Simulation summary

r²SCAN run on Ir-Co-Al compound Ir3Co3Al2 in P-6m2 (remark: doubtful: it includes the strain energy of another functional's geometry) finished: enthalpy of formation = -0.26 eV atom⁻¹
LDA run on SiC in P-6m2, (0001) in-plane biaxial strain of +1.2% finished: lowest optical-branch frequency at the BZ center (negative for an imaginary mode) = 67.90 1/cm